Computed values

ZnTe [P6422], Ti substituting for Zn, 1 in 12
functional: DFT-HSE06
remark: doubtful: it includes the strain energy of another functional's geometry
substitution energy: -0.22 eV

δ-WN [P-6m2], Bi substituting for W, 1 in 18
functional: DFT-HSE06
substitution energy: 3.12 eV

Co<sub>2</sub>NiCuAl<sub>4</sub> [Pmm2], Co-site Ir (IrCo) (site 1 of 2), 1 in 8
functional: DFT-HSE06
substitution energy: -1.59 eV

Na<sub>2</sub>YBiTe<sub>4</sub> [P2/m], Bi-site Sn (SnBi), 1 in 4
functional: SevenNet-l3i5 (machine-learned potential)
substitution energy: 0.10 eV